Simulation summary

Crystal & Space group & System & Functional & Result \\
\hline
Ta$_8$VN$_9$ (tantalum vanadium nitride) & R3m & far pair & PBEsol & density of states within about 0.4 eV of the Fermi level 0.079 states/eV per atom \\
Ti-Ag compound Ti$_2$Ag & I4/mmm & silver-site bismuth, 1 in 9 & WC & density of states within about 0.4 eV of the Fermi level 0.913 states/eV per atom \\
Sr-La-Mg-In compound SrLa$_3$MgIn$_3$ & R3m & - & mBEEF & density of states within about 0.4 eV of the Fermi level 0.671 states/eV per atom \\
MnIrPt2 & P4/mmm & neutral Mn-on-Pt antisite, 32-atom cell & PBEsol & density of states within about 0.4 eV of the Fermi level 0.861 states/eV per atom; spin polarisation near the Fermi level 5.57 %; net spin moment of the cell 2.551 μB; largest spin moment on one atom 3.461 μB \\
Ti-Mo-Al compound TiMo$_2$Al$_8$ & Cm & - & PBEsol & density of states within about 0.4 eV of the Fermi level 0.449 states/eV per atom \\
Ta-W-Mo compound Ta$_2$W$_3$Mo$_2$ & C2/m & neutral interstitial nitrogen, 28-atom cell & MVS & density of states within about 0.4 eV of the Fermi level 0.469 states/eV per atom \\
Rh2AuIn & P4/mmm & Ga substituting for Au, 25% Ga & WC & density of states within about 0.4 eV of the Fermi level 0.759 states/eV per atom \\
HfV8Mo3 & P3m1 & Ta substituting for V (site 4 of 4), 1 in 24 & r²SCAN+rVV10 & density of states within about 0.4 eV of the Fermi level 0.733 states/eV per atom \\